| Crystal | Space group | Case | Method | Remark | Formation energy [eV] |
|---|---|---|---|---|---|
| KScSTe | R3m, no. 160 | neutral potassium vacancy (VK), 28-atom cell, from the pure elements | PET-OMat-S (machine-learned potential) | - | 1.66 |
| Li2SiO3 | Cmc2_1, no. 36 | neutral lithium on the silicon site (LiSi), 48-atom cell, from the pure elements | SevenNet-0 (machine-learned potential) | - | 7.65 |
| OsRuAl4 | C2/m, no. 12 | neutral aluminum vacancy (VAl) (next to 9 Al, 3 Os and 2 Ru), 36-atom cell, from the pure elements | GGA-PBEsol | - | 3.06 |
| Zr2Ta5C7 | C2/m | neutral Zr vacancy, 28-atom cell, from the pure elements | PET-OMat-S (machine-learned potential) | - | 5.09 |
| rock-salt ZrN | Fm-3m | neutral N vacancy, 54-atom cell, N-rich | PET-OMAD-S (machine-learned potential) | - | 3.15 |
| Mg3Cd3S5Se | P3m1 | neutral H interstitial, 36-atom cell, from the pure elements | MACE-MPA-0+D3(BJ) (machine-learned potential) | - | 0.82 |
| Ge5SiN8 | I-4, no. 82 | neutral oxygen interstitial defect (O_i), 28-atom cell, from the pure elements | SevenNet-0 (machine-learned potential) | - | 1.31 |
| Y2TeSe | R-3m, no. 166 | neutral selenium vacancy (VSe), 28-atom cell, from the pure elements | WC | doubtful: it includes the strain energy of another functional's geometry | 4.39 |
| CdO | P4_2/mnm, no. 136 | neutral oxygen vacancy (VO), 32-atom cell, O-rich | GGA-PBEsol | - | 2.40 |
| MgZn2O3 | P1, no. 1 | neutral magnesium vacancy (VMg) (site 1 of 2), 24-atom cell, from the pure elements | GGA-PBE | - | 7.93 |
| Au5Sb | R32, no. 155 | neutral antimony vacancy (VSb), 24-atom cell, Au-rich | r2SCAN+D4 | doubtful: it includes the strain energy of another functional's geometry | 0.63 |
| SnGe3O8 | Cmmm, no. 65 | neutral tin on the germanium site (SnGe) (site 1 of 2), 24-atom cell, from the pure elements | rSCAN | doubtful: it includes the strain energy of another functional's geometry | -0.02 |
| Hf2Mn | Fd-3m | neutral Hf vacancy (6-fold site), 24-atom cell, Hf-rich | GGA-PBE | doubtful: it includes the strain energy of another functional's geometry | 2.44 |
| W2MoN3 | Amm2, no. 38 | neutral molybdenum on the tungsten site (MoW) (site 2 of 2), 30-atom cell, from the pure elements | LAK | doubtful: it includes the strain energy of another functional's geometry | -0.58 |
| IrCu2Al3 | Cmmm, no. 65 | neutral copper on the aluminum site (CuAl) (8-fold site), 24-atom cell, from the pure elements | GGA-PBEsol | - | 0.74 |
| B2 IrAl | Pm-3m | neutral Ir vacancy, 32-atom cell, Ir-rich | DFT-LDA | - | 1.28 |
| In3GaSe2S2 | R3m, no. 160 | neutral indium vacancy (VIn) (next to 1 Ga and 3 S), 32-atom cell, from the pure elements | SevenNet-l3i5+D3(BJ) (machine-learned potential) | - | 3.06 |
| Co3NiSi8 | Pmmm, no. 47 | neutral silicon vacancy (VSi) (next to 4 Co), 24-atom cell, from the pure elements | DFT-LDA | doubtful: it includes the strain energy of another functional's geometry | 2.88 |
| TiWTaC3 | Imm2 | neutral C vacancy (site 3 of 3), 30-atom cell, from the pure elements | GGA-PBEsol | - | 0.04 |
| TiGeO4 | P-42_1m, no. 113 | neutral oxygen vacancy (VO) (next to 2 Ge and 1 Ti), 24-atom cell, from the pure elements | RPBE | doubtful: it includes the strain energy of another functional's geometry | 3.67 |
| In2Al3Sb5 | Cm, no. 8 | neutral indium interstitial (In_i), 30-atom cell, from the pure elements | PBE+D3(BJ) | doubtful: it includes the strain energy of another functional's geometry | 1.78 |
| CaZn2P2 | P-3m1 | neutral H interstitial, 30-atom cell, from the pure elements | revPBE+D3 | doubtful: it includes the strain energy of another functional's geometry | 1.68 |
| TiHfCN | P4/mmm, no. 123 | neutral hydrogen interstitial defect (H_i), 32-atom cell, from the pure elements | GGA-PBEsol | - | 1.33 |
| HfAl3 | C2/m | neutral Hf vacancy, 32-atom cell, Hf-rich | r2SCAN meta-GGA | - | 2.35 |